Computed values

a-InGaZnO4 (low density, 4.75 g/cc), O atom (bonded to 3 In; 3.25 Å from the defect) at interstitial H (charge -1; as a hydroxyl; nearest metals In at 2.7 Å, In at 2.8 Å, In at 2.8 Å, Ga at 2.8 Å and Ga at 2.9 Å) / r²SCAN (remark: not checked against measurements; a learned potential made the glass; it may ionize in a larger cell; metals trap two of the electrons, and in HSE06 such forms are almost never as stable as charge +1; includes a lasting rearrangement of the glass; without the cell's charged background, about 0.2 eV higher per unit of positive charge; with the core hole its sign may differ) / initial-state O 1s binding energy relative to the average for oxygen in the defect-free film: -0.44 eV / initial-state O 1s core-level shift (CLS) from the same atom's binding energy in the pristine structure: -0.17 eV
4H-SiC (space group P63mc), Ti on Si's site next to a vacancy of C, 4H polytype, charge -1, spin 1/2, on the hexagonal site of C and the quasi-cubic site of Si, about Cs symmetry, nucleus: Si with 3 C at 1.89 to 1.92 Å, 2.75 Å from the atom with the most spin, mean of 2 alike / HSE06 (remark: the isotropic part lacks core polarization) / smallest-magnitude principal value of the ²⁹Si hyperfine tensor: -129 MHz / ²⁹Si principal hyperfine coupling constant (intermediate in magnitude): -133 MHz / ²⁹Si A-tensor eigenvalue of greatest magnitude: -189 MHz
amorphous SiO2 with 4.1 OH per nm², reaction O-H* + Mo(PhEt)2 → O-Mo(PhEt)(PhEt·H)* (Mo(PhEt)2 = bis(ethylbenzene)molybdenum) at a full inhibitor layer of bis(dimethylamino)dimethylsilane (bound by SiMe2(NMe2)2 + H* → SiC4H12N* + C2H7N; 2.1 per nm²), less one molecule per cell,, 1.45 nm² cell, gas at 10 Pa / transition-state theory on rev-vdW-DF2//r2SCAN+rVV10 (remark: not checked against measurements; a lower path may exist; a spectator ligand has slipped on or left its metal; an unconfirmed saddle; one patch of a glass that a learned potential made; the reference layer relaxed to a lower form; the slab has a lower form; with estimated vibrations) / E_a(from adsorbed state, 250 °C) in the Arrhenius rate law: 2.62 eV / log k (base 10, k in s⁻¹) for the surface reaction from the adsorbed state at 250 °C: -12.5 / log k_b (base 10, backward reaction, s⁻¹) at 250 °C: -2.6 / decadic logarithm of the reaction probability per incident molecule at 250 °C: -23.8
hafnium zirconate (space group Pc, No. 7), Cu-for-Hf substitution, μ_tot(q = +1) = 4 μB, μ_tot(q = 0) = 3 μB / HSE06 (remark: one charge is never the lowest (negative U); the same atoms are lower as another defect; the spin is unsure; from an extrapolated curve; such values missed their lab check) / reorganisation energy λ for q = +1, starting at the q = 0 equilibrium geometry: 0.92 eV / electron–phonon coupling strength (Huang–Rhys factor) in charge state +1, from the geometry of charge state 0: 27
(Sc, Mo) co-doped monoclinic ZrO2 (P21/c) with 6.25% Sc and 3.12% Mo on the cation sites, 0 GPa, Zr29Sc2MoO64 quasirandom supercell, single configuration / r2SCAN+rVV10 (remark: not checked against measurements) / short lattice constant of the pseudocubic cell: 5.117 Å / middle pseudocubic lattice parameter: 5.220 Å / largest pseudocubic lattice parameter: 5.283 Å
cyclo[CH2CH2CH2CH2CH] surface species on rhodium (111) / rev-vdW-DF2 (remark: some starts fell apart, so it may be short-lived) / Bader charge on the adsorbate (net): -0.02 e / work function change upon adsorption at one adsorbate per 1.01 nm²: -0.85 eV / ω_max of the adsorbate (harmonic): 2995 cm⁻¹
gaseous Ta(NtBu)(NEt2), name: (tert-butylimido)(diethylamido)tantalum / ωB97M-V//ωB97X-D3(BJ) / electronic energy of the triplet state with respect to the singlet state: 0.49 eV
a-In–Ga–Zn–O with cation ratio In:Ga:Zn = 1:2:1, O atom (bonded to 2 Ga and 1 Zn; to 1 In and 2 Zn without the defect; 3.52 Å from the defect) at interstitial H (charge -1; as a hydroxyl; nearest metals Ga at 2.3 Å, In at 2.4 Å, Ga at 2.6 Å, Zn at 2.6 Å and In at 2.6 Å) / HSE06 on r2SCAN geometries (remark: such values missed their lab check; a learned potential made the glass; metals trap two of the electrons, and in HSE06 such forms are almost never as stable as charge +1; includes a lasting rearrangement of the glass) / ¹⁷O C_Q: 5.44 MHz
SiHF(a) → SiH(a) + F(a) on the (110) face of CsCl-prototype RuSi terminated by both Ru and Si / harmonic transition-state theory on r2SCAN+rVV10//rev-vdW-DF2 (remark: the same calculation in rev-vdW-DF2 missed its lab check on barriers; the saddle has no imaginary mode on a rigid slab) / log10 of the forward rate constant in s⁻¹ at 200 °C: 4.1 / log10 of the forward rate constant in s⁻¹ at 300 °C: 5.6 / log10 of the forward rate constant in s⁻¹ at 400 °C: 6.6 / log10 of the reverse rate coefficient in s⁻¹ per surface site at 300 °C, for unit coverages of the reacting species: 12.3
cubic diamond (carbon), substitutional Cd atom, atoms exchanged with reservoirs of the pure elements / HSE06 (remark: not converged with the cell's size; not checked against measurements) / defect formation energy at the valence band maximum (q = -2): 22.02 eV
β-Si3N4(0001) with 6.0 NH2 and 6.0 NH per nm², reaction N-Hf(NEtMe)3* + NH3 + NH3 → N-Hf(NH2)(NEtMe)2* + HNEtMe + NH3 (co-reactant's ligand exchange; following N-H* + Hf(NEtMe)4 → N-Hf(NEtMe)3* + HNEtMe; the grafted Hf is bonded to one NH and one NH2 of the surface), 1.50 nm² cell / r2SCAN+rVV10 (remark: not checked against measurements) / binding energy of both co-adsorbed molecules before reaction, negative if bound: -0.93 eV / reaction energy from separated reactants to separated products: 0.31 eV / reaction energy for the lowest-energy site found, between separated reactants and separated products: -0.13 eV / energy of the adsorbed products relative to the separated reactants, before desorption: -0.49 eV / E(both gaseous products desorbed) − E(both adsorbed): 0.80 eV
SiCl2F2 adsorbed on Si-terminated Mo5Si3(110) / r2SCAN+rVV10//rev-vdW-DF2 (remark: the same calculation in rev-vdW-DF2 missed its lab check on binding energies) / harmonic free energy of adsorption at 10 Pa and 200 °C: 0.83 eV / harmonic free energy of adsorption at 10 Pa and 300 °C: 1.07 eV / harmonic free energy of adsorption at 10 Pa and 400 °C: 1.30 eV